Calculated properties

| crystal | case | theory | energy of substitution [eV] |
|---|---|---|---|
| Zr₂InC MAX phase | Al incorporated on the In sublattice, on 1 of 8 sublattice sites | PBEsol | 0.33 |